First-principles data

| Formula | Space group | System | Theory | Remark | Ionization potential [eV] | measured |
|---|---|---|---|---|---|---|
| ordered W0.5Mo0.5Te2 | Cm | 2D sheet, N = 2 layers | revPBE | doubtful | 4.55 | - |
| ordered In0.5Ga0.5As | P3m1 | (11-20) facet, slab thickness = 4.1 Å | GGA-PBEsol | - | 5.44 | - |
| wurtzite ZnSe | P6_3mc | (10-10) facet, slab thickness = 10.4 Å | HSE06@PBE | - | 6.31 | ZnSe (F-43m): ionisation energy = 6.76 eV |
| Pt1 S2 | P-3m1 | 2D sheet, 1L | PBE+D3(BJ) | - | 6.34 | - |